Simulation summary

When a nanosheet of Mg1 O6 Sn5 (Pmm2, no. 25) (2 ML) is calculated with r2SCAN+D3(BJ), the hole mass (harmonic mean over directions) is 0.979 m_e.
We ran HSE06@PBE on Ba3Sr2Ta2Nb2O15 (P3m1) and found that its calculated band gap is 4.96 eV.